{"compound": "InSb3S6", "space_group": "Cmc2_1", "system": "two-dimensional crystal, number of layers: 1", "method": "HSE06+D3", "ionization energy [eV]": 6.37}
{"compound": "Pb3Sn3S4Se2", "space_group": "P-1", "system": "Al substituting for Sn (next to 3 S and 3 Se), 1 in 9", "method": "HSE06 hybrid DFT", "remark": "doubtful: the cells may differ in a second way, such as a distortion that only some of them made, so their differences needn't come from the stated change", "calculated widest gap near the Fermi level [eV]": 0.929}
{"compound": "FeGa3", "space_group": "P42/mnm", "system": "Na substituting for Fe, 1 in 8", "method": "DFT (PBEsol)", "remark": "doubtful", "substitution energy [eV]": 4.08}
{"compound": "pyrite-type GeN2", "space_group": "Pa-3", "system": "(001) surface, 7.0 Å film", "method": "r2SCAN meta-GGA", "ionization energy [eV]": 5.14}